Computed values

V_O with added H near the a-HfO2/a-InGaZnO4 interface, 2.0 angstroms inside the InGaZnO4 (amorphous) from interface 2 / r2SCAN meta-GGA (remark: one site in one model; a nearby site is lower; a lower state of another sort isn't counted; a lower structure may be missing; the passivant doesn't stay bonded at the defect; includes a wider rearrangement of the stack; its depth differs with its charge; not checked against measurements) / E_bind (> 0 if bound) relative to interstitial H 5.8 Å into amorphous InGaZnO4, EF at VBM (a-InGaZnO4): -0.41 eV / hydrogen binding energy with respect to interstitial H 5.8 Å into amorphous InGaZnO4 (positive = bound), Fermi level in the middle of the amorphous InGaZnO4 band gap: -0.41 eV / Eb(H) referenced to H interstitial 5.8 Å inside a-InGaZnO4, bound > 0, EF = EC of a-InGaZnO4: -0.41 eV